First-principles data

When the band of the Hf-Cl stretch of Cl bonded to Hf (one mode per cell) at the reacting site after the step O-HfCl3* + NH3 → O-HfCl2(NH2)* + HCl (earlier: HfCl4 binds at O-H and loses Cl as HCl) on alpha-cristobalite SiO₂ (101) surface carrying 4.9 × 10¹⁴ single silanols/cm² (1.6 nm² cell) is calculated with GGA-PBEsol (remark: not checked against measurements; the product may have lower forms; less sure, as it couples to atoms that were held; rough, from few k-points), the IR band intensity per simulation cell (sum over both field directions parallel to the surface) is 8.0 km/mol.
We ran GGA-PBEsol on the band of the rock of SiH2 bonded to two Si (mixed with the rock of GeH2 bonded to two Si; one mode per cell) at the reacting site before the step H* + H* → H2(g) (with one atom from each of two neighbouring top atoms that aren't dimerised (SiH-H and GeH-H); each site atom also has an outer H) on H-covered Si(001)-2×1 (2.4 nm² cell) (remark: not checked against measurements; less sure, as it couples to atoms that were held; rough, from few k-points) and found that its IR band intensity per simulation cell (sum over both field directions parallel to the surface) is 3.7 km/mol.